Simulation summary

compound & system & functional & remark & result \\
\hline
surface reaction RhCl(PF₃)₂* + H* ⟶ Rh(PF₃)₂* + HCl* on the Al/Rh-terminated RhAl(110) slab & - & r2SCAN+rVV10//rev-vdW-DF2 & the same calculation in rev-vdW-DF2 missed its lab check; only an estimate, as no saddle converged; the top lies below the separated reactants or products & activation barrier from the separately adsorbed reactants 0.64 eV \\
pristine anatase TiO₂(101) & reaction Hf(NMe2)3* → Hf(NMe2)2* + NMe2* (further dissociation; following Hf(NMe2)4 → Hf(NMe2)3* + NMe2*; the grafted Hf is bonded to three O of the surface), slab model with a 1.16 nm² lateral cell & rev-vdW-DF2//r2SCAN+rVV10 & not checked against measurements & activation barrier 2.34 eV; reverse barrier 1.08 eV; overall barrier (largest rise from any state to a later one) 2.34 eV \\
gas-phase oxygen transfer Pt(CH3)2(cod) + N2O → PtO(CH3)2(cod) + N2 & cod: 1,5-cyclooctadiene & ωB97M-V//ωB97X-D3(BJ) & - & Eckart tunneling factor at the highest transition state (100 °C) 1.3; Eckart tunneling factor at the highest transition state (200 °C) 1.2; Eckart tunneling factor at the highest transition state (300 °C) 1.1; Eckart tunneling factor at the highest transition state (400 °C) 1.1 \\
polar orthorhombic HfO₂ (space group 29) with cation-site Sr at 6.25% and compensating O vacancies on 3.12% of the O sublattice & (001) epitaxial film, 0% biaxial strain, alloy modeled by one Hf₃₀Sr₂O₆₂ SQS & HSE06 on r2SCAN+rVV10 geometries & not checked against measurements & calculated band gap (counting any defect levels) 5.19 eV \\